Computed values

Task: estimate the r²SCAN result for Zr2TiRh (space group No. 123).
Answer: V/N 18.8 Å³/atom

Task: estimate the r2SCAN+SOC result for Mg3HgS3Se (space group No. 8).
Answer: theoretical min. direct gap 1.945 eV

Task: estimate the N12 result for Al5N2P2Sb (space group R3m).
Answer: E_form -0.29 eV atom⁻¹

Task: estimate the r²SCAN result for Mo2Ru3Ir2Rh (space group No. 38).
Answer: bulk resistivity at room temperature 10.3 μΩ cm

Task: estimate the PBEsol result for LuTi2InC (space group No. 123) (in the ScTi2InC lattice) (remark: without LO-TO splitting).
Answer: maximum zone-center phonon frequency (no LO-TO splitting) 700 cm-1

Q: What does LDA give for Pd2CuZn (space group No. 65)?
A: The theoretical band-gap energy is 0.00 eV.

Task: estimate the HSE06 result for Ba3NiO4 (space group I4/mmm).
Answer: E_form -2.17 eV atom⁻¹

Q: What does r²SCAN give for Sr3SeTe2 (space group No. 164) (remark: without LO-TO splitting)?
A: The maximum zone-center phonon frequency (no LO-TO splitting) is 166 cm-1.

Q: What does PBEsol+D3(BJ) give for strontium trisulfide (space group No. 41) (in the BaS3 lattice)?
A: The softest optical mode frequency at q = 0 (negative if unstable) is 49.34 cm-1.

Q: What does PBEsol give for Ti5WC3 (space group No. 156)?
A: The softest optical mode frequency at q = 0 (negative if unstable) is 42.97 cm-1, the 300 K lattice-scattering resistivity in the basal plane is 38.13 μΩ cm, the phonon-limited resistivity along the c axis at 300 K is 70.66 μΩ cm, the electron-phonon coupling constant λ is 0.354 and the average distance an electron travels between collisions at 300 K is 4.163 nm.

Task: estimate the AM05 result for BaSrPb2O6 (space group I-42m).
Answer: V/N 15.4 Å³/atom

Q: What does PBEsol give for SrNiAuCd (space group R3m) (+4.5% biaxial strain in the (11-20) plane) (remark: doubtful)?
A: The strain-induced change in total energy is 18.38 meV/atom.

Q: What does PET-OMAD-S (machine-learned potential) give for CdHgZn3Te5 (space group No. 160)?
A: The GH is 17.60 GPa, the Hill Young's modulus EH is 46.62 GPa, the elastic constant C11 is 67.62 GPa, the elastic constant C12 is 34.16 GPa, the elastic constant C13 is 28.14 GPa and the elastic constant C33 is 83.01 GPa.

Q: What does r²SCAN give for MgHgZnTe3 (space group Cm)?
A: The lattice parameter a is 14.95 angstrom, the b-axis length is 4.506 angstrom, the unit cell dimension c is 6.396 angstrom, the crystallographic density Dx is 5.735 g/cm3, the nearest-neighbor distance averaged over all atoms is 2.705 angstrom and the conventional-cell β is 115.2 °.

Task: estimate the LDA result for B1 cadmium(II) oxide (uniaxial [001] strain of -1.6%).
Answer: electronic DOS in a window of about ±0.2 eV centered on the Fermi energy 0.173 states/eV per atom, mean carrier speed at the Fermi energy 2.309 10⁵ m/s, strain-induced change in total energy 1.976 meV/atom and uniaxial stress (tension positive) -3.289 GPa

Task: estimate the r²SCAN result for Cu2InGaSeTe3 (space group No. 1) (pressure: 6 GPa).
Answer: softest optical mode frequency at q = 0 (negative if unstable) 46.02 cm-1

Q: What does r²SCAN give for Ge7S2Se2Te3 (space group C2/m) (remark: without LO-TO splitting)?
A: The maximum zone-center phonon frequency (no LO-TO splitting) is 200 cm-1.

Task: estimate the SevenNet-0 (machine-learned potential) result for LuAu5 (space group No. 216).
Answer: bulk elastic modulus 119 GPa

Q: What does PBEsol give for PtZn2Al (space group No. 59)?
A: The softest optical mode frequency at q = 0 (negative if unstable) is 69.94 cm-1, the electron-phonon coupling constant λ is 0.385 and the average distance an electron travels between collisions at 300 K is 10.65 nm.

Q: What does r²SCAN give for Rb2CuAgZn2Se4 (space group No. 12) (uniaxial [100] strain of -0.8%)?
A: The largest Rb–ligand distance in the first coordination shell is 4.477 angstrom and the strain averaged over the two transverse directions is 0.234 %.

Task: estimate the PBEsol result for MgSc2GeO6 (space group No. 164).
Answer: softest optical mode frequency at q = 0 (negative if unstable) 55.49 cm-1

Q: What does r²SCAN give for Sr5Se4Te (space group Immm) (+1.2% uniaxial strain along [001]) (remark: without LO-TO splitting)?
A: The maximum zone-center phonon frequency (no LO-TO splitting) is 175 cm-1.

Q: What does PBEsol give for CuPbF6 (space group No. 148)?
A: The bulk elastic modulus is 16 GPa.

Q: What does LDA give for stannite copper cadmium germanium sulfide?
A: The softest optical mode frequency at q = 0 (negative if unstable) is 61.71 cm-1.